[LAK on r²SCAN geometries] a-InGaZnO4, O atom (bonded to 1 In, 1 Ga and 2 Zn; 2.69 Å from the defect) at an O vacancy with one H 2.3 Å away (charge -1; as H on metal; the missing O was bonded to 1 In and 2 Ga; the metals nearest to the vacant site are Ga at 1.5 Å, Zn at 1.6 Å, Zn at 2.3 Å, Ga at 2.5 Å and Ga at 3.0 Å) (remark: such values missed their lab check; a learned potential made the glass; metals trap two of the electrons, and in HSE06 such forms are almost never as stable as charge +1): ¹⁷O quadrupole coupling constant (C_Q) = -2.33 MHz